Calculated properties

the gas-phase dissociative electron attachment e⁻ + AlH2(SH) → AlH2⁻ + SH was studied in PBE0-D3(BJ)//ωB97X-D3(BJ) (remark: not checked against measurements), where its Eth (thermochemical, 0 K) equals 3.01 eV.

gaseous HfF4(NMe3) (name: tetrafluoro(trimethylamine)hafnium) was studied in ωB97M-V without VV10//ωB97X-D3(BJ), where its dipole moment equals 5.83 D.

a free pair of neutral zirconium and tellurium atoms (for the lowest-energy unrestricted determinant found) was studied in scalar-relativistic r2SCAN, where its expectation value of the S² operator with the atoms 2.4 Å apart equals 2.03.

CHCCH* → CHC* + CH* on Rh(111) was studied in harmonic transition-state theory on rev-vdW-DF2 (remark: this method missed its lab check on barriers), where its log₁₀ of the forward rate constant kf (s⁻¹) at 200 °C equals 0.6, its log₁₀ of the forward rate constant kf (s⁻¹) at 300 °C equals 2.8, its log₁₀ of the forward rate constant kf (s⁻¹) at 400 °C equals 4.4 and its log10 of the reverse rate constant in s⁻¹ at 300 °C, per site at unit coverages equals 1.9.

The reaction GeH4(g) → GeH3* + H* (dissociative adsorption) at the two atoms of one dimer (bare Si and bare Si) on bare Si(001)-2×1 surface (2.36 nm² surface cell) was studied in RPBE//r2SCAN+rVV10 (remark: not checked against measurements), where its adsorption energy of the reactant before it reacts (negative values mean binding) equals -0.04 eV and its energy of the product relative to the separated reactants equals -1.77 eV.

Within RPBE ΔSCF on r2SCAN+rVV10 geometries, a C atom (bonded to O and Co, and to 3 Mo of the surface; one of 2 alike) of intact adsorbed CoCp(CO)2 on O(2×1)/Mo(110) with threefold-hollow adsorption at θ_O = 0.5 (0.89 nm⁻² coverage) (remark: not checked against measurements) is found to have a XPS chemical shift of C 1s from C bonded to O and Co in gas-phase cyclopentadienylcobalt dicarbonyl, with the work function of the surface before adsorption added of -2.79 eV.

the gas-phase dissociative ionization e⁻ + TiCp(NH2)2 → Ti(NH2)2⁺ + Cp + 2 e⁻ was studied in r2SCAN-D4//ωB97X-D3(BJ) (remark: not checked against measurements), where its Eth (thermochemical, 0 K) equals 10.45 eV.

V_O in a-In-Ga-Zn-O (In:Ga:Zn = 3:2:1) (independent structural model 6 with 174 atoms) was studied in hybrid DFT (HSE06) (remark: a learned potential made the glass; not checked against measurements; the RPA puts such levels lower in energy), where its EC − ε(+2/0) with each charge state at its lowest-energy site equals -0.34 eV.

A Zn atom (neighbours O at 1.94, 1.95, 1.98 and 2.17 Å; nearest metal In at 3.10 Å; 2.6 Å from the defect) at interstitial H (charge +1; as a hydroxyl; nearest metals Ga at 2.5 Å, Ga at 2.6 Å, Zn at 2.6 Å, In at 2.7 Å and Ga at 2.9 Å) in low-density amorphous InGaZnO4 (5.24 g/cm³) was studied in r2SCAN ΔSCF (remark: not checked against measurements; a learned potential made the glass; without the cell's charged background, about 0.2 eV higher per unit of positive charge), where its ΔEB(Zn 2p) with respect to the pristine-film Zn average equals 0.43 eV.

The adsorbed product of the step O-Hf(C5H5)(NMe2)2* + NH3 → O-Hf(C5H5)(NH2)(NMe2)* + HNMe2 (earlier: HfCp(NMe2)3 binds at O-H and loses NMe2 as HNMe2) on α-cristobalite SiO2(101) with 4.9 single silanols per nm² (coverage 0.61 per nm²) was studied in r2SCAN on r2SCAN+rVV10 geometries (remark: the product may have lower forms), where its vacuum level with the adsorbate relative to that of the adsorbate-free surface equals -0.73 eV.

splitting of chemisorbed MoCl2 into adsorbed MoCl and a chlorine adatom on Si-terminated Mo3Si(110) was studied in r2SCAN+rVV10//rev-vdW-DF2 (remark: the same calculation in rev-vdW-DF2 missed its lab check), where its transition-state energy relative to the adsorbed reactant equals 0.43 eV.

An O atom (bonded to 1 In, 1 Ga and 1 Zn; 2.50 Å from the defect) at interstitial H (charge +1; as a hydroxyl; nearest metals Zn at 2.2 Å, Ga at 2.5 Å, In at 2.6 Å, In at 2.9 Å and In at 2.9 Å) in a-InGaZnO (In:Ga:Zn = 3:1:2) was studied in DFT (r2SCAN) (remark: not checked against measurements; a learned potential made the glass; without the cell's charged background, about 0.2 eV higher per unit of positive charge; with the core hole its sign may differ), where its initial-state O 1s core-level shift (CLS) from the mean O binding energy in the defect-free film equals -0.31 eV and its O 1s binding energy shift without final-state effects, relative to the same atom in the absence of the defect equals -0.02 eV.

the OH⁻ + B DEA channel of gaseous B(OH) was studied in r2SCAN-D4//ωB97X-D3(BJ) (remark: not checked against measurements), where its Eth (thermochemical, 0 K) equals 5.02 eV.

Within ωB97M-V/SMD//B3LYP-D4, the SiF3-OAs(OH)2 + HF2⁻ reaction in water (Si–O cleavage, cluster model of arsenic-doped oxide) (3 additional explicit water molecules, 1 M etchant, associative mechanism) (remark: this method missed its lab check) is found to have a gas-phase electronic contribution to ΔG‡ at 25 °C of -120.9 kJ/mol, an implicit-solvent correction to the activation free energy at 25 °C of 76.9 kJ/mol, a ZPE part of the Gibbs barrier (25 °C) of 10.5 kJ/mol, a ΔH‡_thermal (25 °C, excl. ZPE) of -6.1 kJ/mol and an entropy term (-TΔS) of the free energy barrier at 25 °C of 69.4 kJ/mol.

Sc on Ga's site next to interstitial H in wurtzite GaN (P63mc) (charge -1, Cs symmetry, local vibrational mode: the 4th highest of 4, mostly of atoms other than the defect's H, in a phonon gap) was studied in DFT (r2SCAN) (remark: its lab check passed, but had no case like this), where its ω_harm equals 358 cm⁻¹.

Within DFT (r2SCAN), [1-100]-tilt (22-41) symmetric grain boundary in hexagonal close-packed rhenium (remark: not checked against measurements) is found to have a bulk work of separation W_sep for the same planes as the GB of 7.02 J/m^2.

Within DFT (r2SCAN), an In atom (bonded to 4 O; to 5 O without the defect; 3.23 Å from the defect) at interstitial H (charge +1; as a hydroxyl; nearest metals Zn at 2.3 Å, Ga at 2.4 Å, Ga at 2.7 Å, Zn at 2.9 Å and Zn at 3.1 Å) in a-InGaZnO (In:Ga:Zn = 1:1:2) (remark: not checked against measurements; a learned potential made the glass; includes a lasting rearrangement of the glass; without the cell's charged background, about 0.2 eV higher per unit of positive charge; with the core hole its sign may differ) is found to have an initial-state In 1s core-level shift (CLS) from the mean In binding energy in the defect-free film of 0.47 eV and an In 1s binding energy shift without final-state effects, relative to the same atom in the absence of the defect of 0.31 eV.

Within hybrid DFT (HSE06), oxygen vacancy in amorphous In–Ga–O (In:Ga = 1:2) (averaged over 3 sites whose O site has 2 In and 2 Ga neighbours) (remark: a learned potential made the glass; not checked against measurements; the RPA puts such levels lower in energy; some of its traps are shallow in r2SCAN, and may ionise in a larger cell) is found to have an ε(+2/0) below the CBM, with both charge states at the same site of 0.28 eV.

Si-terminated NiSi2(111) with an adlayer of I atoms (surface cell area 1.15 nm²) was studied in rev-vdW-DF2, where its work function of the adsorbate-covered surface at 6.1 per nm² equals 5.10 eV, its layer-averaged Bader charge of the adsorbates at a surface density of 6.1 nm⁻² equals -0.38 e, its work function of the adsorbate-covered surface at 6.9 per nm² equals 4.98 eV, its layer-averaged Bader charge of the adsorbates at a surface density of 6.9 nm⁻² equals -0.39 e, its work function of the adsorbate-covered surface at 7.8 per nm² equals 4.91 eV and its layer-averaged Bader charge of the adsorbates at a surface density of 7.8 nm⁻² equals -0.38 e.

the gas-phase reaction VCl3(NHtBu) → VCl3 + NHtBu was studied in a collision-limit estimate on ωB97M-V//PBE0-D3(BJ) (remark: not checked against measurements; unsure, as CCSD(T) disagrees), where its log10 of an upper bound on the high-pressure rate constant in s⁻¹ at 200 °C equals -9.5, its log10 of an upper bound on the high-pressure rate constant in s⁻¹ at 300 °C equals -4.4 and its log10 of an upper bound on the high-pressure rate constant in s⁻¹ at 400 °C equals -0.8.

the gas-phase reaction MgCp2(OH2) → MgCp2 + H2O was studied in a collision-limit estimate on CCSD(T)//PBE0-D3(BJ) (remark: not checked against measurements; at the collision or kT/h limit), where its log10 of an upper bound on the high-pressure rate constant in s⁻¹ at 200 °C equals 13.0.

a short-circuited metal-insulator-metal stack (metal: Cr(110), insulator: wurtzite AlN(0001)) (single-domain film of 8 cation layers, sharp interfaces, bcc Cr electrodes strained to the film lattice) was studied in spin-polarized r2SCAN+rVV10 on geometries relaxed without spin (remark: the same calculation in r2SCAN+rVV10 missed its lab check; includes any change in the interface's bonding), where its n-type Schottky barrier for P away from the electrode relative to P toward it equals -0.88 eV.

splitting of chemisorbed SiH3Cl into adsorbed SiH3 and a chlorine adatom on Si-terminated NbSi2(10-12) was studied in optB88-vdW//rev-vdW-DF2 (remark: the same calculation in rev-vdW-DF2 missed its lab check), where its transition-state energy relative to the adsorbed reactant equals 0.28 eV and its apparent activation barrier, referenced to the gas-phase reactant equals -0.57 eV.

Within transition-state theory on r2SCAN+rVV10, the reaction Zr(NMe2)4 → C8H23N4Zr* + H* (by C-H scission; Zr(NMe2)4 = tetrakis(dimethylamido)zirconium) at a full inhibitor layer of butanethiol (bound by BuSH → C4H9S* + ½ H2; 6.1 per nm²) on clean Cu(111) (supercell area 1.48 nm², p_gas = 10 Pa) (remark: not checked against measurements; a surface atom is drawn up, over an unknown barrier; from a constrained structure, not a true saddle; with estimated vibrations) is found to have an Arrhenius activation energy Ea with the adsorbed state as initial state, T = 250 °C of 3.17 eV, a log10 of the prefactor of the reaction from the adsorbed state in s⁻¹ at 250 °C of 10.7, a log10(k/s⁻¹) from the adsorbed state at 250 °C of -19.8 and a log10 of the reactive sticking coefficient at 250 °C of -35.4.